Calculated properties

Crystal, Symmetry, Method, Remark, Electron effective mass m* [m0]
AuKPRb, P21/m, MS2, -, 0.28
AuClCs3I2Na, Pm, AK13, doubtful, 3.58
As5B4Ga, Cm, LDA, -, 0.29
BGaLi2O4, I-4, GGA-PBEsol, -, 0.54
AlO6Pb2Ta, Fm-3m, GGA-PBEsol, -, 0.26
Tl4ICl3, Cm, r2SCAN+rVV10, -, 0.35
InN2Sc, R-3m, GGA-PBEsol, -, 0.71
AlCa2NO2, Cmc21, r2SCAN+D3(BJ), -, 0.38
BaLa2O6Zr, R3, WC, -, 0.58
GaN3Sc2, P-3m1, GLLB-SC, -, 0.45
H6LiNa2Rh, P-3m1, HSE06, -, 0.55
BaLi4Sb2, R-3m, r2SCAN+rVV10, -, 0.40
AgBa2P, R3m, AK13, -, 0.67
AgCl4K3, Cmmm, r2SCAN+D4, -, 0.45
AlF2O6ScSe2, Pm, OFR2, -, 1.66
Ca3NbO9SrTa, P3m1, r2SCAN+D3(BJ), -, 0.70
Ga3BP4, R3m, r²SCAN, -, 0.24
CuNaS, P-6m2, LDA, doubtful: the gap is so narrow that the bands may be inverted, 0.10
AgAl2CuS4, I-42m, LDA, -, 0.21
AgCsSe2Zn, Cmme, r²SCAN, -, 0.28
CsH3Si, P21/m, SCAN+rVV10, -, 0.72
MgHgSi2As3P, P1, r²SCAN, -, 0.14
K2Rb2SeSO6, P3m1, LDA, doubtful, 2.96
scheelite LuNbO4, -, r²SCAN, doubtful, 2.30